Calculated properties

Calculations on Sn substituting for Mg (next to 3 Mg, 1 Pd and 3 Rh) in Mg6Rh2Pd (P-3m1) (1 in 24) with DFT (PBEsol) yield a ΔE_sub of -0.41 eV.
With DFT-LDA, we obtain for Te on the Se site (TeSe) (6-fold site) in rhombohedral Bi2Se3 (R-3m) (site fraction 1/21) (remark: doubtful: it includes the strain energy of another functional's geometry) a ΔE_sub of 0.56 eV.
Calculations on Si on the In site (SiIn) in tetragonal AgInMg2Te4 (I-42m) (site fraction 1/4) with PET-OMat-S (machine-learned potential) yield a ΔE_sub of 1.58 eV.
Calculations on Pt on the Ru site (PtRu) (next to 4 Al and 4 Ti) in orthorhombic AlRu4Ti3 (Pmmm) (site fraction 1/16) with r2SCAN meta-GGA yield a ΔE_sub of -0.94 eV.
Calculations on Cr on the vanadium site (Cr_{V}) in trigonal MoSe2Te2V (P3m1) (site fraction 1/4) with r2SCAN meta-GGA (remark: doubtful: it includes the strain energy of another functional's geometry) yield a ΔE_sub of 0.91 eV.
Calculations on Ga on the Cd site (GaCd) (4-fold site) in rhombohedral As3Cd4Na (R-3m) (site fraction 1/16) with DFT (PBEsol) yield a ΔE_sub of 0.15 eV.
With r2SCAN meta-GGA, we obtain for Ge on the Al site (GeAl) in monoclinic Al2CuGaHf3Rh2 (Cm) (site fraction 1/6) a ΔE_sub of 0.26 eV.
Calculations on O substituting for N in La9In3N2 (P-3m1) (1 in 4) with SevenNet-0 (machine-learned potential) yield a ΔE_sub of -2.46 eV.
Calculations on In on the Al site (InAl) (next to 6 Al, 2 Ir and 5 Pd) in rhombohedral Al4IrPd3 (R3) (site fraction 1/16) with DFT (PBEsol) yield a ΔE_sub of 1.33 eV.
With DFT-LDA, we obtain for Ga on the Se site (GaSe) in monoclinic Ag2O3Se (P2_1/c) (site fraction 1/8) (remark: doubtful: it includes the strain energy of another functional's geometry) a ΔE_sub of -1.53 eV.
With DFT (PBEsol), we obtain for Hf on the Mo site (HfMo) in tetragonal Mo2RhTi2 (I4/mmm) (site fraction 1/10) a ΔE_sub of 0.66 eV.
With DFT (PBEsol), we obtain for Fe on the Pt site (FePt) (site 3 of 3) in orthorhombic Ge3Pt4TaY2 (C222) (site fraction 1/12) a ΔE_sub of 1.00 eV.
Calculations on Pt on the Al site (PtAl) in rhombohedral AlBiO3 (site fraction 1/8) with DFT (PBEsol) yield a ΔE_sub of 8.77 eV.
Calculations on P on the N site (PN) (next to 1 C) in tetragonal C4MnN6 (P4_2/mnm) (site fraction 1/24) with r2SCAN meta-GGA (remark: not the ground state) yield a ΔE_sub of 1.56 eV.
With HSE06 hybrid DFT, we obtain for Ga substituting for Zn in SrPtZn (P63/mmc) (1 in 8) (remark: doubtful: it includes the strain energy of another functional's geometry) a ΔE_sub of -0.43 eV.
With rev-vdW-DF2, we obtain for a substitutional Re impurity at the Se site (site 1 of 3) in HfSe3 (P21/m, No. 11) (substituted fraction x = 1/24) (remark: doubtful: it includes the strain energy of another functional's geometry) a ΔE_sub of 2.35 eV.
With AM05, we obtain for Au substituting for Co in V3Co (Pm-3n) (1 in 8) (remark: doubtful: it includes the strain energy of another functional's geometry) a ΔE_sub of 0.73 eV.
Calculations on vanadium on the Te site (site 2 of 2) in weberite-type Ag2O7Te2 (site fraction 1/8) with HSE06 hybrid DFT yield a ΔE_sub of -3.86 eV.
Calculations on vanadium on the Mo site in a sheet of MoS4W (site fraction 1/6) with HSE06 hybrid DFT (remark: doubtful: it includes the strain energy of another functional's geometry) yield a ΔE_sub of 0.43 eV.
Calculations on Zn on the Al site (ZnAl) in tetragonal Al2CNSc6 (I4/mmm) (site fraction 1/6) with HSE06 hybrid DFT (remark: doubtful: it includes the strain energy of another functional's geometry) yield a ΔE_sub of 0.55 eV.
With r²SCAN-L, we obtain for Cl substituting for Se (site 6 of 7) in Sn2Ge2SSe7 (P1) (1 in 14) (remark: doubtful: it includes the strain energy of another functional's geometry) a ΔE_sub of -0.93 eV.
With PET-OMAD-S (machine-learned potential), we obtain for Tl on the Ga site (TlGa) (4-fold site) in orthorhombic Ga3Ni4SnSr2 (C222) (site fraction 1/9) a ΔE_sub of 0.80 eV.
With SevenNet-0 (machine-learned potential), we obtain for Mo on the W site (MoW) in rhombohedral C5Cr2Hf2W (R-3m) (site fraction 1/4) a ΔE_sub of 0.07 eV.
With HSE06 hybrid DFT, we obtain for Ta on the Nb site (TaNb) in tetragonal Ir2MgNb2 (P4/mbm) (site fraction 1/12) a ΔE_sub of -0.11 eV.
With r2SCAN meta-GGA, we obtain for Cl on the Cu site (ClCu) in rhombohedral perovskite CuLaO3 (site fraction 1/8) (remark: doubtful) a ΔE_sub of 4.71 eV.
With MACE-MPA-0 (machine-learned potential), we obtain for Al on the Ge site (AlGe) (next to 2 Ni, 2 Pt and 6 Ti) in orthorhombic Ge3NiPt2Ti3 (Imm2) (site fraction 1/12) a ΔE_sub of 0.14 eV.
Calculations on Pb on the Al site (PbAl) (9-fold site) in monoclinic Al3Cu2La3 (P2_1/m) (site fraction 1/12) with PET-MAD-S 1.6 (machine-learned potential) yield a ΔE_sub of -0.71 eV.
With r²SCAN+D3(BJ)-ATM, we obtain for Si on the Al site (SiAl) in cubic AlTi7 (Fm-3m) (site fraction 1/4) a ΔE_sub of -0.76 eV.
With AM05, we obtain for Si on the Pb site (SiPb) in tetragonal O3PbTi (site fraction 1/8) (remark: doubtful: it includes the strain energy of another functional's geometry) a ΔE_sub of 0.42 eV.
With r2SCAN meta-GGA, we obtain for Zn substituting for Ga in Ti4GaGeN2 (P-6m2) (1 in 4) a ΔE_sub of 0.63 eV.
Calculations on Cd on the Ga site (CdGa) in orthorhombic GaN2Ti4 (Cmcm) (site fraction 1/6) with r2SCAN meta-GGA yield a ΔE_sub of 1.81 eV.
Calculations on Li on the Ni site (LiNi) in CrB-type BNi (site fraction 1/12) with r2SCAN meta-GGA yield a ΔE_sub of 0.68 eV.